Simulation summary

Crystal & Symmetry & System & Method & Result \\
\hline
AlAsIn$_{3}$P$_{3}$ & R3m & neutral missing Al atom, 32-atom cell & DFT-PBE & average outward displacement of the defect's nearest neighbors -0.101 Å; max. displacement of host atoms 0.338 Å \\
As$_{2}$S$_{3}$ & P2$_{1}$/c & free-standing 2D crystal, 2 layers & DFT-HSE06 & electron affinity χ 3.70 eV \\
Cd$_{5}$HgSe$_{5}$Te & P3m1 & - & DFT-PBEsol & unit cell dimension a 4.348 Å; c-axis lattice parameter 21.36 Å \\
Ag$_{3}$Br$_{2}$I & I4/mmm & - & DFT-PBEsol & incompressibility 50 GPa \\